Task: estimate the HSE06 result for a H interstitial adjacent to O incorporated on the N sublattice (H(i)–O(N)) in zincblende boron nitride (charge-state-specific ground-state geometry) (remark: the pair may not be bound; not checked against measurements).
Answer: shift of the defect formation energy on -1.5% hydrostatic volume change, q = +2, Fermi level pinned at the valence band maximum 192 meV, shift of the defect formation energy on +1.5% hydrostatic volume change, q = +2, Fermi level pinned at the valence band maximum -193 meV, ΔEf at -2% biaxial strain in the (001) plane, lowest-energy defect orientation, q = +2, EF = E_VBM 534 meV, ΔEf at +2% biaxial strain in the (001) plane, lowest-energy defect orientation, q = +2, EF = E_VBM -85 meV, change in defect formation energy at -1% strain under uniaxial stress along [110] for charge state +2, most favorable orientation, Fermi level at the VBM 142 meV and change in defect formation energy at +1% strain under uniaxial stress along [110] for charge state +2, most favorable orientation, Fermi level at the VBM -92 meV

Task: estimate the r²SCAN-D4//ωB97X-D3(BJ) result for the F-loss channel forming TaF2⁻ in DEA to gaseous TaF3 (remark: not checked against measurements; a ground state's spin is unsure).
Answer: thermodynamic energy threshold E_thr at 0 K 5.40 eV

Q: What does B2GP-PLYP-D3(BJ)//ωB97X-D3(BJ) give for gaseous CuI (name: copper monoiodide) (remark: includes a large, rough spin-orbit shift)?
A: The IP_vert is 8.80 eV.

Q: What does rev-vdW-DF2//r²SCAN+rVV10 give for CO adsorbed on amorphous HfO2 with 6.7 F per nm² (coverage 0.84 per nm², intact) (remark: not checked against measurements; one small patch, and a learned potential made the glass; the surface is metastable, as it has a lower form)?
A: The E_ads (negative for stable adsorption) is -0.54 eV.

Task: estimate the HSE06 result for Mg2Cu [Fddd] (structure optimized with r2SCAN, axes chosen so that c > b > a).
Answer: ballistic-limit conductance per cross-sectional area, current crossing the (001) plane 0.487 ×10¹⁵ S/m², ballistic-limit conductance per cross-sectional area, current crossing the (100) plane 0.596 ×10¹⁵ S/m², ballistic-limit conductance per cross-sectional area, current crossing the (010) plane 0.529 ×10¹⁵ S/m², ballistic-limit conductance per cross-sectional area, current crossing the (110) plane 0.574 ×10¹⁵ S/m², ballistic-limit conductance per cross-sectional area, current crossing the (101) plane 0.591 ×10¹⁵ S/m² and ballistic-limit conductance per cross-sectional area, current crossing the (011) plane 0.514 ×10¹⁵ S/m²

Task: estimate the r²SCAN+rVV10 result for the etch step (*Si)SiCl3 + HCl(g) → *SiH + SiCl4(g) (HCl breaking the last Si-Si back bond; once the site has reacted with 2 HCl) on Si0.5Ge0.5(100)-(2×1) with its dimer atoms each bearing one Cl (surface unit cell of 1.22 nm²) (remark: includes the strain of a crowded layer; one random arrangement of the alloy).
Answer: ZPE correction to Ea (from the adsorbed state) -0.08 eV, ΔZPE of the transition state relative to the separated reactants -0.05 eV, ZPVE correction to the adsorption energy before reaction 0.03 eV and zero-point energy correction to the reaction energy, from separated reactants to separated products 0.05 eV

Task: estimate the HSE06 result for the Σ59 (7-13)[11-2] symmetric tilt grain boundary in diamond-cubic Ge (remark: from thin grains and few k-points, so it can be tenths of an eV off).
Answer: theoretical Eg 0.65 eV, highest filled level measured from the bulk valence band maximum -0.04 eV and lowest unoccupied level relative to the bulk CBM -0.11 eV

Task: estimate the HSE06 on r²SCAN+rVV10 geometries result for a free-standing (001) film of 6 cation layers cut from tetragonal (P42/nmc) Hf0.5Zr0.5O2 (indexed on a 3.6 × 3.6 × 5.2 Å cell, Hf and Zr in alternate planes, with 3 H2O taken up on each face per 26 Å² cell) (remark: not checked against measurements; the film left that phase as it relaxed, and what it became depends on the search; some molecules are loosely bound and turn easily; sensitive to the arrangement of H).
Answer: magnitude of the vacuum potential step across the slab 0.00 eV

Task: estimate the harmonic transition-state theory on rev-vdW-DF2 result for the elementary step C2H2_ad → 2 CH_ad on Rh(111) with a B precoverage of 23.8 × 10¹⁴ atoms/cm² (1.01 nm² surface supercell) (remark: this method missed its lab check on clean surfaces' barriers; the layer has a lower arrangement that the search missed; the surface itself rearranges; counts from the reactant's rearranged layer; the top may be too high, as its layer is in a higher form than the reactant's).
Answer: log10 of the reaction probability per gas-surface collision at 300 °C 0.0

Q: What does r²SCAN+rVV10 give for MgCp2 adsorbed on hydroxylated monoclinic ZrO2(-111), with 4.5 bridging OH per nm² (molecular adsorption, coverage 0.75 nm⁻²) (remark: partly dissociated, with a bond stretched by over 18%; a bond of the surface opens)?
A: The Bader net charge on the adsorbed molecule or its fragments is 0.16 e and the vacuum energy level shift on adsorption is 0.56 eV.

Task: estimate the r²SCAN result for an O atom (bonded to 1 In and 2 Ga; 3.68 Å from the defect) at interstitial H (charge +1; as a hydroxyl; nearest metals Ga at 2.3 Å, Zn at 2.4 Å, Ga at 2.5 Å, Zn at 2.7 Å and Ga at 2.9 Å) in amorphous mixed oxide of indium, gallium and zinc in the atomic proportions 1:2:1 (remark: such values missed their lab check; a learned potential made the glass).
Answer: ¹⁷O quadrupolar coupling constant C_Q 5.67 MHz and quadrupolar asymmetry parameter ηQ 0.33

Task: estimate the r²SCAN result for the asymmetric 39° (2 -1 2)/(3 -7 14) GB in C11b-WSi2 (remark: not checked against measurements; a lower structure may exist).
Answer: grain boundary formation energy 2.41 J/m2